r2SCAN gives Mg3RuO4 (space group I-43m) a ΔH$_{f}$ of -2.3 eV per atom.

r2SCAN gives SnPbCo$_{2}$W$_{2}$Ta$_{2}$ (space group Cmcm) a ΔH$_{f}$ of 0.0 eV per atom.